gaseous NbPhF4⁻, doublet, anion of: tetrafluoro(phenyl)niobium by ωB97X-D3(BJ) => lowest Hirshfeld spin population on one F atom 0.01, highest Hirshfeld spin population on one F atom 0.06